## tetragonal WMo3N2 (space group P-4m2), neutral W monovacancy, 24 atoms per supercell
r2SCAN+SOC results
electronic DOS in a window of about ±0.4 eV centered on the Fermi energy: 0.533 states/eV per atom

## tetragonal FeCoNi8 (space group P4/m)
PBEsol+SOC results
electronic DOS in a window of about ±0.4 eV centered on the Fermi energy: 1.255 states/eV per atom
largest on-site spin moment: 2.727 μB
largest orbital moment magnitude on any atom: 0.074 μB

## monoclinic La3Rh7Au2 (space group C2/m)
DFT (r2SCAN) results
electronic DOS in a window of about ±0.4 eV centered on the Fermi energy: 0.731 states/eV per atom

## rhombohedral Zr6AlO (space group R-3), neutral Al monovacancy, 32 atoms per supercell
r2SCAN+D3(BJ)-ATM results
electronic DOS in a window of about ±0.4 eV centered on the Fermi energy: 0.932 states/eV per atom

## Cr3Si-type V3Pt, Pb replacing Pt, 1 out of 8
HSEsol results
electronic DOS in a window of about ±0.4 eV centered on the Fermi energy: 0.701 states/eV per atom

## ZrRhAl5 (space group P4/mmm), neutral Rh vacancy, 28-atom cell
DFT (r2SCAN) results
electronic DOS in a window of about ±0.4 eV centered on the Fermi energy: 0.310 states/eV per atom

## Mg7Sc7P2Se12 (space group R3), close pair
DFT-PBEsol results
electronic DOS in a window of about ±0.4 eV centered on the Fermi energy: 0.480 states/eV per atom

## monoclinic Pd6SnAs (space group C2/m)
DFT (r2SCAN) results
electronic DOS in a window of about ±0.4 eV centered on the Fermi energy: 0.486 states/eV per atom

## hexagonal Nb2V3Rh (space group P63/mmc)
MS-PBEl results
electronic DOS in a window of about ±0.4 eV centered on the Fermi energy: 1.020 states/eV per atom

## MgFeRh4Al2 (space group P4/mmm), neutral Mg-on-Al antisite (site 2 of 2), 32-atom cell
DFT (r2SCAN) results
electronic DOS in a window of about ±0.4 eV centered on the Fermi energy: 0.259 states/eV per atom
spin polarization P close to the Fermi level: 8.29 %
total magnetic moment per cell: 17.64 μB
largest on-site spin moment: 3.379 μB

## rhombohedral La8SnSb3Te4 (space group R-3m), neutral Sb on the Te site (site 1 of 2), 32 atoms per supercell
r2SCAN+SOC results
electronic DOS in a window of about ±0.4 eV centered on the Fermi energy: 0.360 states/eV per atom

## tetragonal RuPt2CuAl8 (space group P422)
DFT-PBEsol results
electronic DOS in a window of about ±0.4 eV centered on the Fermi energy: 0.430 states/eV per atom

## Heusler HfCu2Al (space group Fm-3m), Au substituting for Cu, 1 in 16
SOGGA results
electronic DOS in a window of about ±0.4 eV centered on the Fermi energy: 0.293 states/eV per atom

## 1T-TaS2 (space group P-3m1), Zr substituting for Ta, 11.1% Zr
r2SCAN+D3(BJ) results
electronic DOS in a window of about ±0.4 eV centered on the Fermi energy: 0.438 states/eV per atom

## tetragonal Ta2CrB2 (space group P4/mbm), Ga replacing B, 1 out of 12
r2SCAN+rVV10 results
electronic DOS in a window of about ±0.4 eV centered on the Fermi energy: 0.273 states/eV per atom

## tetragonal V3Pd2 (space group I4/mmm), neutral interstitial C atom, 25 atoms per supercell
r2SCAN+D3(BJ)-ATM results
electronic DOS in a window of about ±0.4 eV centered on the Fermi energy: 0.822 states/eV per atom

## NbRuCoAg (space group Pmmm)
TM results
electronic DOS in a window of about ±0.4 eV centered on the Fermi energy: 0.602 states/eV per atom
spin polarization P close to the Fermi level: -36.88 %
largest on-site spin moment: 1.126 μB

## tetragonal Ta4W3 (space group I4/mmm), neutral W monovacancy (next to 8 Ta), 35 atoms per supercell
HISS results
electronic DOS in a window of about ±0.4 eV centered on the Fermi energy: 0.685 states/eV per atom

## CoPtSi (space group F-43m), neutral Si-on-Pt antisite, 24-atom cell
HSEsol results
electronic DOS in a window of about ±0.4 eV centered on the Fermi energy: 0.227 states/eV per atom

## orthorhombic La2NTe (space group Cccm), Se replacing Te, 1 out of 8
hybrid DFT (HSE06) results
electronic DOS in a window of about ±0.4 eV centered on the Fermi energy: 0.431 states/eV per atom

## monoclinic Mo3Cu4Al4 (space group Cm), Au replacing Cu (site 4 of 4), 1 out of 12
AM05 results
electronic DOS in a window of about ±0.4 eV centered on the Fermi energy: 0.536 states/eV per atom

## monoclinic Mg13Co (space group C2/m), neutral Mg monovacancy (site 1 of 5), 28 atoms per supercell
hybrid DFT (HSE06) results
electronic DOS in a window of about ±0.4 eV centered on the Fermi energy: 0.343 states/eV per atom

## monoclinic Ir4Rh (space group C2/m), Pt replacing Rh, 1 out of 6
DFT (r2SCAN) results
electronic DOS in a window of about ±0.4 eV centered on the Fermi energy: 0.975 states/eV per atom

## tetragonal Ca2Pt3InAl4 (space group P-4m2), neutral Ca self-interstitial, 30 atoms per supercell
rev-vdW-DF2 results
electronic DOS in a window of about ±0.4 eV centered on the Fermi energy: 0.456 states/eV per atom

## orthorhombic LaIrIn4 (space group Pmma)
optB88-vdW results
remark: doubtful: the average over energy may be far from the value at the Fermi level itself, and can even change the other way
electronic DOS in a window of about ±0.4 eV centered on the Fermi energy: 0.416 states/eV per atom

## monoclinic Sr2MoWO6 (space group C2/m)
MS1 results
remark: doubtful
electronic DOS in a window of about ±0.4 eV centered on the Fermi energy: 0.359 states/eV per atom

## Co13Pd (space group Cm), neutral Co vacancy (site 1 of 13), 42-atom cell
HSEsol results
remark: doubtful: the run may have ended in a false, metastable or unconverged electronic or spin state
electronic DOS in a window of about ±0.4 eV centered on the Fermi energy: 0.327 states/eV per atom
spin polarization P close to the Fermi level: -43.63 %
total magnetic moment per cell: 74.25 μB
largest on-site spin moment: 2.158 μB

## triclinic Ca3Au8Sn3 (space group P-1), neutral Au on the Sn site (8-fold site), 28 atoms per supercell
hybrid DFT (HSE06) results
electronic DOS in a window of about ±0.4 eV centered on the Fermi energy: 0.320 states/eV per atom

## HfCrAlC (space group P-6m2), Sn substituting for Al (next to 6 Al and 6 Cr), 1 in 8
DFT (r2SCAN) results
electronic DOS in a window of about ±0.4 eV centered on the Fermi energy: 0.353 states/eV per atom
spin polarization P close to the Fermi level: 15.20 %
total magnetic moment per cell: 15.13 μB
largest on-site spin moment: 2.013 μB

## CaMo6S8 (space group R-3), B substituting for S (next to 1 Ca and 3 Mo), 1 in 16
r2SCAN+SOC results
electronic DOS in a window of about ±0.4 eV centered on the Fermi energy: 0.400 states/eV per atom

## rhombohedral Ta5V2C7 (space group R-3m), N replacing C (site 3 of 4), doped with 14.3% nitrogen
BEEF-vdW results
electronic DOS in a window of about ±0.4 eV centered on the Fermi energy: 0.441 states/eV per atom

## TaNb2WS8 (space group P-6m2)
optB88-vdW results
electronic DOS in a window of about ±0.4 eV centered on the Fermi energy: 0.532 states/eV per atom